First-principles data

Crystal  System  Theory  Remark  Surface-normal component of the infrared intensity per cell [km/mol]
α-cristobalite SiO2(101) with a single-silanol density of 4.9 nm⁻²  band of the bend of OH bonded to Hf and Si (the higher in wavenumber of 2 such; one mode per cell) at the reacting site before the step Hf-O-H* + SiMe3(NMe2) → Hf-O-SiMe3* + HNMe2 (earlier: HfCl4 binds at O-H and loses Cl as HCl, then H2O replaces the grafted group's Cl with OH, releasing HCl (three times)), 1.6 nm² supercell  r²SCAN+rVV10  not checked against measurements  6.9